Relaxed structures from a DFT study of Co on Mg's site in Mg3CdTe4 (P-43m)

They can include metastable forms and reference structures, such as a clean host or a free molecule. Learned potentials proposed many of the starting structures, and made any amorphous part.

A periodic cell (Cd6CoMg17Te24, charge +2, net moment 3 μB), relaxed in DD-RSH-CAM:
48
Lattice="6.4584 -6.4584 6.4584 6.4584 -6.4584 -6.4584 6.4584 12.9167 0" pbc="T T T"
Te 8.056 -4.8 -4.771
Te 11.264 -1.676 -4.818
Te 8.086 1.614 -4.789
Te 11.289 4.835 -4.791
Mg 9.69 -6.459 -3.234
Co 6.461 -3.231 -3.22
Mg 9.682 -0.041 -3.203
Mg 12.945 3.224 -3.22
Mg 9.701 6.496 -3.203
Te 4.859 -4.779 -1.657
Te 8.064 -1.684 -1.659
Te 11.291 1.626 -1.653
Te 8.092 4.823 -1.658
Te 8.106 -8.087 -1.635
Te 11.279 -4.841 -1.621
Te 1.639 -1.628 -1.627
Te 14.573 -1.648 -1.643
Te 4.815 1.622 -1.629
Mg 9.714 -9.662 -0.031
Cd 12.941 -6.464 -0.027
Cd 6.464 -6.438 -0.022
Mg 3.244 -3.228 -0.015
Mg 9.677 -3.234 -0.015
Mg 16.151 -3.236 0.023
Cd 6.457 -0.031 -0.018
Cd 12.935 0.005 -0.003
Mg 3.207 3.195 -0.021
Mg 9.689 3.224 -0.008
Cd 6.451 6.438 0.001
Te 8.108 -4.827 1.64
Te 4.809 -1.635 1.639
Te 11.289 -1.633 1.619
Te 8.095 1.618 1.619
Te 14.578 1.671 1.637
Te 11.283 4.834 1.617
Te 8.091 8.087 1.617
Te 11.317 -8.123 1.688
Mg 9.686 -6.458 3.226
Mg 6.458 -3.231 3.186
Mg 12.89 -3.232 3.239
Mg 9.683 -0.009 3.218
Mg 6.471 3.195 3.234
Mg 12.906 3.252 3.23
Mg 9.696 6.461 3.217
Te 4.835 -4.811 4.817
Te 8.09 -1.659 4.818
Te 11.27 1.636 4.817
Cd 12.907 6.456 6.436

A periodic cell (Cd6CoMg17Te24, charge +1, net moment 4 μB), relaxed in DD-RSH-CAM:
48
Lattice="6.4584 -6.4584 6.4584 6.4584 -6.4584 -6.4584 6.4584 12.9167 0" pbc="T T T"
Te 8.057 -4.797 -4.771
Te 11.284 -1.65 -4.81
Te 8.096 1.635 -4.799
Te 11.281 4.817 -4.8
Mg 9.682 -6.457 -3.224
Co 6.46 -3.233 -3.224
Mg 9.68 -0.028 -3.222
Mg 12.934 3.212 -3.229
Mg 9.701 6.481 -3.222
Te 4.86 -4.784 -1.665
Te 8.062 -1.682 -1.668
Te 8.108 -8.109 -1.623
Te 11.297 -4.838 -1.625
Te 14.57 -1.642 -1.643
Te 4.814 1.642 -1.62
Te 11.282 1.621 -1.647
Te 8.1 4.828 -1.65
Te 8.084 11.288 -1.627
Cd 12.911 -12.904 0.003
Mg 9.711 -9.69 0.008
Cd 12.931 -6.482 0.001
Cd 6.463 -6.447 -0.028
Mg 3.242 -3.225 -0.025
Mg 9.678 -3.24 -0.027
Mg 16.149 -3.234 -0.008
Cd 6.46 -0.022 -0.028
Cd 12.928 -0.004 -0.016
Mg 3.211 3.225 0.011
Mg 9.69 3.224 -0.029
Cd 6.457 6.449 -0.016
Te 8.105 -4.83 1.64
Te 4.814 -1.634 1.642
Te 11.275 -1.641 1.623
Te 8.101 1.625 1.618
Te 14.555 1.645 1.648
Te 11.276 4.826 1.617
Te 8.103 8.094 1.623
Te 11.321 -8.125 1.688
Mg 9.696 -6.462 3.234
Mg 6.46 -3.233 3.218
Mg 12.9 -3.22 3.229
Mg 9.687 -0.006 3.214
Mg 6.478 3.21 3.222
Mg 12.899 3.242 3.221
Mg 9.694 6.46 3.214
Te 4.824 -4.821 4.822
Te 8.1 -1.646 4.819
Te 11.273 1.632 4.818

A periodic cell (Cd6CoMg17Te24, net moment 3 μB), relaxed in DD-RSH-CAM:
48
Lattice="6.4584 -6.4584 6.4584 6.4584 -6.4584 -6.4584 6.4584 12.9167 0" pbc="T T T"
Cd 6.452 -6.441 -6.436
Te 8.071 -4.795 -4.781
Te 11.302 -1.646 -4.817
Te 8.094 1.64 -4.81
Te 11.285 4.812 -4.81
Mg 9.681 -6.458 -3.215
Co 6.459 -3.232 -3.224
Mg 9.685 -0.019 -3.241
Mg 12.93 3.209 -3.232
Mg 9.694 6.471 -3.24
Te 4.846 -4.79 -1.667
Te 8.074 -1.674 -1.668
Te 11.298 -4.845 -1.624
Te 14.564 -1.651 -1.646
Te 11.279 1.617 -1.648
Te 4.814 1.652 -1.625
Te 8.102 4.829 -1.65
Te 14.567 4.799 -1.629
Mg 9.699 -9.701 0.021
Cd 12.931 -6.485 0.022
Cd 6.465 -6.449 -0.027
Mg 3.236 -3.215 -0.013
Mg 9.683 -3.25 -0.014
Mg 16.149 -3.234 0.007
Cd 6.457 -0.02 -0.026
Cd 12.924 -0.013 -0.012
Mg 3.221 3.237 0.022
Mg 9.691 3.224 -0.021
Cd 6.461 6.457 -0.012
Te 8.103 -4.833 1.638
Te 4.816 -1.63 1.64
Te 11.269 -1.641 1.616
Te 8.103 1.62 1.607
Te 14.537 1.639 1.641
Te 11.275 4.831 1.607
Te 8.11 8.091 1.618
Te 11.306 -8.126 1.678
Mg 9.698 -6.46 3.243
Mg 6.46 -3.231 3.226
Mg 12.905 -3.217 3.226
Mg 9.693 0.001 3.217
Mg 6.475 3.198 3.225
Mg 12.904 3.252 3.225
Mg 9.689 6.452 3.218
Te 8.083 -8.078 4.832
Te 8.106 -1.641 4.815
Te 11.277 1.641 4.815
Te 11.275 8.093 4.816

A periodic cell (Cd6CoMg17Te24, charge -1, net moment 2 μB), relaxed in DD-RSH-CAM:
48
Lattice="6.4584 -6.4584 6.4584 6.4584 -6.4584 -6.4584 6.4584 12.9167 0" pbc="T T T"
Cd 6.507 -6.431 -6.414
Te 8.114 -4.819 -4.78
Te 11.288 -1.633 -4.811
Te 8.096 1.633 -4.814
Te 11.282 4.822 -4.809
Co 6.483 -3.266 -3.349
Mg 9.692 -6.468 -3.233
Mg 9.637 -0.049 -3.191
Mg 12.928 3.222 -3.227
Mg 9.736 6.505 -3.189
Te 4.888 -4.729 -1.72
Te 8.02 -1.729 -1.727
Te 11.279 -11.28 -1.612
Te 11.287 -4.834 -1.618
Te 1.635 -1.633 -1.632
Te 14.558 -1.648 -1.641
Te 4.828 1.645 -1.629
Te 11.271 1.622 -1.645
Te 8.104 4.827 -1.649
Te 14.558 4.808 -1.624
Cd 6.416 -6.393 -0.076
Cd 6.504 -0.069 -0.073
Mg 9.713 -9.653 0.047
Mg 3.28 -3.246 -0.043
Mg 9.629 -3.209 -0.049
Mg 16.15 -3.232 0.018
Cd 12.912 -0.006 0.003
Mg 3.221 3.202 0.03
Mg 9.688 3.227 0
Cd 6.468 6.453 0.004
Cd 12.863 -6.507 0.062
Te 8.087 -4.823 1.633
Te 4.836 -1.642 1.635
Te 11.256 -1.644 1.623
Te 8.09 1.62 1.616
Te 14.55 1.627 1.642
Te 11.285 4.837 1.615
Te 8.118 8.099 1.628
Te 11.292 -8.128 1.716
Mg 9.697 -6.457 3.218
Mg 6.462 -3.233 3.236
Mg 12.907 -3.228 3.221
Mg 9.675 -0.004 3.233
Mg 6.454 3.201 3.228
Mg 12.921 3.248 3.221
Mg 9.702 6.461 3.234
Te 8.096 -1.636 4.845
Te 11.281 1.64 4.818

A periodic cell (Cd6CoMg17Te24, charge -3), relaxed in DD-RSH-CAM:
48
Lattice="6.4584 -6.4584 6.4584 6.4584 -6.4584 -6.4584 6.4584 12.9167 0" pbc="T T T"
Te 8.058 -4.767 -4.764
Te 11.246 -1.683 -4.789
Te 8.093 1.636 -4.827
Te 11.284 4.8 -4.835
Mg 9.655 -6.433 -3.264
Co 6.533 -3.213 -3.212
Mg 12.888 -3.243 -3.209
Mg 9.67 -0.015 -3.212
Mg 12.94 3.238 -3.238
Mg 9.74 6.486 -3.227
Te 4.869 -4.74 -1.753
Te 8.094 -1.665 -1.695
Te 14.555 -1.656 -1.658
Te 4.807 1.644 -1.659
Te 11.286 1.662 -1.663
Te 8.135 4.791 -1.705
Te 8.109 -8.103 -1.65
Te 11.267 -4.836 -1.622
Cd 6.41 -6.403 -0.064
Mg 9.716 -9.664 0.016
Mg 3.286 -3.262 -0.046
Mg 9.645 -3.207 -0.032
Mg 16.143 -3.238 -0.006
Cd 0.074 0.015 0.03
Cd 6.496 -0.038 -0.017
Cd 12.909 -0.014 0.027
Mg 3.197 3.186 0.026
Mg 9.692 3.237 -0.007
Cd 6.47 6.438 0.009
Cd 12.837 -6.536 0.075
Te 8.097 -4.807 1.645
Te 11.279 4.82 1.638
Te 11.303 -8.221 1.732
Te 4.805 -1.659 1.657
Te 11.23 -1.667 1.674
Te 8.096 1.68 1.655
Te 14.572 1.661 1.65
Te 8.145 8.132 1.657
Mg 9.724 -6.488 3.179
Mg 6.453 -3.234 3.227
Mg 12.911 -3.243 3.224
Mg 9.656 0.009 3.24
Mg 12.916 3.236 3.218
Mg 9.698 6.456 3.236
Te 8.116 -8.114 4.792
Te 4.832 -4.83 4.825
Te 8.084 -1.65 4.824
Te 11.268 1.659 4.785

A periodic cell (Cd6CoMg17Te24, charge -3, net moment 2 μB), relaxed in DD-RSH-CAM:
48
Lattice="6.4584 -6.4584 6.4584 6.4584 -6.4584 -6.4584 6.4584 12.9167 0" pbc="T T T"
Cd 6.515 -6.438 -6.419
Te 8.1 1.62 -4.861
Te 11.273 4.811 -4.862
Te 8.028 -4.78 -4.748
Te 11.184 -1.738 -4.745
Mg 9.671 -6.423 -3.271
Mg 12.9 -3.253 -3.221
Co 6.513 -3.165 -3.153
Mg 9.679 -0.002 -3.214
Mg 6.462 3.176 -3.239
Mg 12.931 3.273 -3.234
Mg 9.719 6.472 -3.236
Te 4.84 -4.764 -1.726
Te 14.579 -1.658 -1.71
Te 11.289 1.674 -1.695
Te 8.15 4.747 -1.746
Te 11.297 -11.279 -1.62
Te 8.125 -8.078 -1.643
Te 11.283 -4.846 -1.613
Te 1.652 -1.641 -1.638
Te 8.125 -1.648 -1.638
Te 4.789 1.62 -1.649
Cd 6.411 -6.409 -0.084
Mg 16.139 -3.234 -0.059
Mg 9.714 -9.653 0.026
Mg 3.28 -3.257 -0.025
Mg 9.671 -3.231 0.008
Cd 6.479 -0.02 -0.038
Cd 12.9 -0.033 0.042
Mg 3.178 3.162 0.042
Mg 9.698 3.226 -0.046
Cd 6.486 6.429 0.035
Cd 12.869 -6.543 0.055
Te 8.073 -4.835 1.634
Te 4.832 -1.635 1.645
Te 8.089 1.656 1.616
Te 11.287 4.832 1.594
Te 11.307 -8.174 1.708
Te 11.205 -1.718 1.732
Te 14.594 1.702 1.676
Te 8.188 8.194 1.721
Mg 9.7 -6.497 3.179
Mg 6.458 -3.236 3.23
Mg 9.654 0.013 3.233
Mg 12.91 3.26 3.215
Mg 9.717 6.462 3.22
Te 11.251 1.677 4.747
Te 8.091 -1.659 4.827

A periodic cell (Cd6CoMg17Te24, charge -2, net moment 1 μB), relaxed in DD-RSH-CAM:
48
Lattice="6.4584 -6.4584 6.4584 6.4584 -6.4584 -6.4584 6.4584 12.9167 0" pbc="T T T"
Te 8.067 -4.797 -4.787
Te 11.252 -1.653 -4.808
Te 8.08 1.63 -4.829
Te 11.277 4.81 -4.822
Mg 9.661 -6.446 -3.261
Co 6.563 -3.227 -3.22
Mg 12.895 -3.237 -3.214
Mg 9.652 -0.015 -3.208
Mg 12.928 3.241 -3.23
Mg 9.732 6.488 -3.208
Te 4.874 -4.754 -1.731
Te 8.084 -1.657 -1.666
Te 14.565 -1.651 -1.657
Te 4.804 1.643 -1.652
Te 11.271 1.655 -1.661
Te 8.104 4.812 -1.671
Te 8.108 -8.103 -1.635
Te 11.268 -4.834 -1.626
Cd 6.422 -6.401 -0.067
Mg 9.725 -9.661 0.028
Mg 3.283 -3.265 -0.047
Mg 9.65 -3.211 -0.024
Mg 16.141 -3.236 0.008
Cd 0.064 0.001 0.015
Cd 6.482 -0.021 -0.016
Cd 12.911 -0.005 0.005
Mg 3.193 3.188 0.02
Mg 9.688 3.24 -0.003
Cd 6.464 6.445 0.011
Cd 12.84 -6.529 0.057
Te 8.099 -4.825 1.639
Te 4.81 -1.657 1.648
Te 14.57 1.643 1.643
Te 11.29 4.828 1.625
Te 8.118 8.115 1.641
Te 11.32 -8.197 1.718
Te 11.25 -1.653 1.656
Te 8.098 1.67 1.654
Mg 9.726 -6.496 3.182
Mg 6.455 -3.237 3.225
Mg 12.9 -3.241 3.226
Mg 9.668 0.005 3.237
Mg 12.923 3.23 3.212
Mg 9.702 6.462 3.226
Te 4.828 -4.827 4.826
Te 8.086 -1.639 4.827
Te 11.278 1.645 4.81
Te 14.574 4.795 4.792

A periodic cell (Cd6CoMg17Te24, charge +3, net moment 2 μB), relaxed in DD-RSH-CAM:
48
Lattice="6.4584 -6.4584 6.4584 6.4584 -6.4584 -6.4584 6.4584 12.9167 0" pbc="T T T"
Te 8.133 1.63 -4.78
Te 8.158 -4.757 -4.746
Te 11.285 4.804 -4.73
Co 6.481 -3.245 -3.256
Mg 9.704 -0.098 -3.27
Mg 9.753 -6.535 -3.209
Mg 12.957 3.172 -3.191
Mg 9.647 6.473 -3.246
Te 4.8 -4.713 -1.731
Te 8.064 -1.721 -1.716
Te 4.849 1.66 -1.714
Te 11.278 -11.237 -1.609
Te 8.093 -8.095 -1.635
Te 11.304 -4.901 -1.592
Te 14.578 -1.672 -1.641
Te 1.64 -1.58 -1.61
Te 11.197 1.587 -1.604
Te 8.101 4.851 -1.643
Mg 9.678 -3.283 -0.056
Cd 6.446 -0.002 -0.06
Mg 3.305 3.241 -0.057
Cd 13.029 -6.476 0.017
Cd 6.497 -6.449 -0.028
Mg 3.201 -3.191 0.028
Mg 16.176 -3.238 0.017
Cd 19.237 -0.074 -0.038
Cd 13.021 -0.038 -0.006
Mg 16.107 3.206 0.016
Mg 9.641 3.252 0.032
Cd 6.452 6.475 -0.004
Te 8.076 -4.798 1.607
Te 4.851 -1.64 1.602
Te 11.202 -1.612 1.588
Te 8.08 1.597 1.601
Te 4.866 4.766 1.645
Te 11.261 4.888 1.591
Te 8.104 8.089 1.639
Te 11.261 -8.166 1.722
Te 14.494 1.669 1.657
Mg 9.653 -6.411 3.226
Mg 6.458 -3.22 3.225
Mg 12.973 -3.184 3.203
Mg 6.486 3.165 3.246
Mg 12.867 3.292 3.241
Mg 9.693 6.477 3.248
Mg 9.661 0.043 3.26
Te 8.115 -1.668 4.824
Te 11.285 1.656 4.824

A periodic cell (Cd6CoMg17Te24, charge +3, net moment 4 μB), relaxed in DD-RSH-CAM:
48
Lattice="6.4584 -6.4584 6.4584 6.4584 -6.4584 -6.4584 6.4584 12.9167 0" pbc="T T T"
Te 11.324 -1.636 -4.805
Te 8.095 1.616 -4.773
Te 11.278 4.807 -4.772
Te 8.094 -4.705 -4.702
Mg 9.739 -6.473 -3.242
Co 6.336 -3.218 -3.243
Mg 9.735 -0.023 -3.221
Mg 12.966 3.207 -3.228
Mg 9.673 6.392 -3.199
Te 11.341 -4.853 -1.653
Te 4.802 -4.791 -1.689
Te 8.083 -1.743 -1.746
Te 11.303 -11.233 -1.614
Te 8.112 -8.071 -1.649
Te 1.627 -1.577 -1.587
Te 14.592 -1.647 -1.621
Te 4.775 1.621 -1.649
Te 11.307 1.652 -1.606
Te 8.063 4.802 -1.631
Mg 9.722 -3.28 -0.065
Cd 6.406 -0.018 -0.06
Mg 9.733 -9.626 -0.018
Cd 12.969 -6.492 -0.017
Mg 16.156 -3.259 0.023
Cd 12.958 -0.05 0.008
Cd 19.274 -0.017 0.011
Mg 9.676 3.221 0.015
Mg 3.256 3.267 0.009
Cd 12.897 6.43 -0.047
Cd 6.46 6.474 -0.005
Mg 9.665 9.677 -0.009
Te 8.069 -4.799 1.582
Te 4.821 -1.661 1.6
Te 11.274 -1.655 1.611
Te 8.099 1.559 1.58
Te 11.276 4.838 1.629
Te 8.115 8.075 1.646
Te 11.3 -8.065 1.668
Te 14.576 1.722 1.675
Mg 9.643 -6.444 3.193
Mg 6.464 -3.216 3.201
Mg 12.889 -3.247 3.235
Mg 9.687 -0.023 3.211
Mg 6.518 3.203 3.201
Mg 12.881 3.27 3.291
Mg 9.714 6.473 3.253
Te 8.117 -1.66 4.816
Te 11.259 1.624 4.82

A periodic cell (Cd6CoMg17Te24, charge +2, net moment 1 μB), relaxed in DD-RSH-CAM:
48
Lattice="6.4584 -6.4584 6.4584 6.4584 -6.4584 -6.4584 6.4584 12.9167 0" pbc="T T T"
Te 8.1 1.638 -4.759
Te 11.285 4.819 -4.756
Te 8.116 -4.76 -4.717
Mg 9.765 -0.011 -3.28
Mg 9.616 6.463 -3.274
Mg 9.749 -6.513 -3.195
Co 6.467 -3.231 -3.228
Mg 12.941 3.176 -3.226
Te 4.796 -4.731 -1.715
Te 8.123 -1.718 -1.711
Te 11.267 -11.245 -1.625
Te 11.334 -4.898 -1.607
Te 14.576 -1.661 -1.64
Te 11.291 1.608 -1.643
Te 4.816 1.651 -1.649
Te 8.092 4.837 -1.645
Te 14.565 4.805 -1.646
Cd 6.5 -6.464 -0.037
Cd 13.03 -6.475 0.025
Mg 9.745 -3.292 -0.007
Mg 3.172 -3.172 -0.001
Mg 16.153 -3.235 0.012
Cd 6.424 -0.007 -0.045
Cd 12.921 -0.028 -0.017
Cd 19.274 0.004 0.016
Mg 9.689 3.223 -0.049
Mg 16.101 3.187 0.022
Mg 3.282 3.263 0.013
Cd 6.465 6.469 -0.016
Te 8.08 -4.811 1.605
Te 4.836 -1.648 1.604
Te 11.26 -1.642 1.607
Te 8.125 1.581 1.572
Te 14.483 1.661 1.649
Te 11.251 4.871 1.572
Te 8.115 8.093 1.612
Te 11.259 -8.16 1.748
Te 4.895 4.785 1.651
Mg 6.457 -3.227 3.222
Mg 12.896 -3.182 3.226
Mg 9.705 -0.005 3.225
Mg 6.52 3.162 3.233
Mg 12.853 3.282 3.231
Mg 9.675 6.458 3.226
Mg 9.63 -6.41 3.27
Te 8.043 -8.034 4.845
Te 8.114 -1.676 4.829
Te 11.268 1.646 4.822

A periodic cell (Cd6CoMg17Te24, charge +2, net moment 3 μB), relaxed in DD-RSH-CAM with forces of up to 0.11 eV/Å left:
48
Lattice="6.4584 -6.4584 6.4584 6.4584 -6.4584 -6.4584 6.4584 12.9167 0" pbc="T T T"
Te 8.085 -4.819 -4.759
Te 11.311 -1.655 -4.781
Te 8.106 1.639 -4.767
Te 11.292 4.809 -4.783
Mg 9.655 6.443 -3.253
Mg 9.724 -6.49 -3.236
Co 6.531 -3.235 -3.227
Mg 9.718 -0.005 -3.216
Mg 12.942 3.199 -3.224
Te 4.829 -4.748 -1.734
Te 8.075 -1.662 -1.684
Te 11.282 -11.263 -1.621
Te 8.134 -8.111 -1.625
Te 11.31 -4.881 -1.601
Te 14.587 -1.641 -1.633
Te 11.301 1.63 -1.631
Te 4.793 1.657 -1.625
Te 8.085 4.821 -1.646
Cd 6.495 -6.466 -0.053
Mg 3.208 -3.183 -0.057
Mg 9.699 -3.236 -0.055
Cd 6.457 -0.004 -0.061
Cd 13.009 -6.47 0.038
Mg 16.153 -3.239 0.007
Cd 12.923 -0.024 -0.018
Cd 19.337 0.016 0.026
Mg 3.227 3.236 0.035
Mg 9.679 3.217 -0.035
Mg 16.142 3.179 0.041
Cd 6.453 6.457 -0.019
Te 8.085 -4.802 1.591
Te 4.831 -1.649 1.609
Te 11.256 -1.647 1.616
Te 8.098 1.608 1.613
Te 11.258 4.866 1.58
Te 8.122 8.104 1.61
Te 11.282 -8.152 1.74
Te 14.514 1.636 1.661
Mg 9.645 -6.419 3.246
Mg 6.455 -3.232 3.221
Mg 12.886 -3.21 3.221
Mg 9.677 -0.021 3.221
Mg 6.512 3.191 3.244
Mg 12.862 3.254 3.209
Mg 9.698 6.475 3.23
Te 8.094 -1.672 4.841
Te 11.26 1.629 4.817
Te 14.5 4.859 4.815

A periodic cell (Cd6CoMg17Te24, charge +1, net moment 2 μB), relaxed in DD-RSH-CAM with forces of up to 0.15 eV/Å left:
48
Lattice="6.4584 -6.4584 6.4584 6.4584 -6.4584 -6.4584 6.4584 12.9167 0" pbc="T T T"
Te 8.074 -4.803 -4.778
Te 11.31 -1.65 -4.806
Te 8.092 1.64 -4.783
Te 11.29 4.805 -4.788
Mg 9.699 -6.492 -3.228
Co 6.498 -3.237 -3.227
Mg 9.719 -0.008 -3.236
Mg 12.938 3.188 -3.228
Mg 9.666 6.451 -3.249
Te 4.843 -4.768 -1.702
Te 8.061 -1.659 -1.679
Te 8.12 -8.119 -1.629
Te 11.291 -4.866 -1.624
Te 14.569 -1.651 -1.638
Te 11.285 1.623 -1.636
Te 4.801 1.664 -1.628
Te 8.096 4.826 -1.643
Cd 6.48 -6.473 -0.029
Cd 12.985 -6.464 0.014
Mg 3.218 -3.201 -0.02
Mg 9.698 -3.245 -0.026
Mg 16.153 -3.236 0.003
Cd 6.448 0.008 -0.025
Cd 12.924 -0.015 -0.014
Cd 19.338 -0.007 0.017
Mg 9.686 3.221 -0.019
Mg 16.146 3.182 0.026
Mg 3.233 3.25 0.034
Cd 6.458 6.458 -0.008
Te 8.092 -4.814 1.608
Te 4.826 -1.641 1.616
Te 11.259 -1.639 1.609
Te 8.101 1.613 1.611
Te 14.526 1.638 1.649
Te 11.271 4.849 1.6
Te 8.12 8.092 1.61
Te 11.295 -8.136 1.706
Mg 6.457 -3.228 3.222
Mg 12.894 -3.201 3.229
Mg 9.695 0.001 3.219
Mg 6.494 3.202 3.228
Mg 12.886 3.248 3.224
Mg 9.683 6.455 3.224
Mg 9.672 -6.433 3.256
Te 8.074 -8.066 4.823
Te 4.825 -4.816 4.821
Te 8.099 -1.654 4.824
Te 11.274 1.637 4.819
